Calculations on the neutral Se_Te defect in a sheet of In2SSeTe (pure-element reservoirs, 35-atom supercell) with TM (remark: doubtful: it includes the strain energy of another functional's geometry) yield a ΔE_f of -0.61 eV.

With LDA, we obtain for the neutral S_i defect in La2S3 [C2/m] (supercell of 30 atoms, under lanthanum-rich conditions) (remark: doubtful: it includes the strain energy of another functional's geometry) a ΔE_f of 3.40 eV.

Calculations on a neutral La-on-Sr antisite in SrLaSi3 [Cmcm] (30-atom cell, from the pure elements) with PBEsol yield a ΔE_f of -0.50 eV.

Calculations on the neutral Si_Ge defect in Si6C5Ge [C222] (pure-element reservoirs, 48-atom supercell) with PBEsol+D3(BJ) (remark: doubtful: it includes the strain energy of another functional's geometry) yield a ΔE_f of -0.21 eV.